DFT results

| Formula | Space group | Case | Functional | Remark | Result |
|---|---|---|---|---|---|
| CSe | Pnma | - | rev-vdW-DF2 | - | me* 1.20 m_0 |
| COSe | R3m | - | DD-r²SCANH | - | calculated E_gap 7.43 eV |
| ordered InAs0.2Sb0.8 | R3m, no. 160 | +1.5% equibiaxial strain in (0001) | r²SCAN | doubtful: the gap is so narrow that the bands may be crossed or inverted | calculated direct band gap 0.060 eV |
| FrRbNaSb | P-3m1 | - | PET-MAD-S 1.6+D3(BJ) (machine-learned potential) | - | atomic volume 43.1 A^3/atom |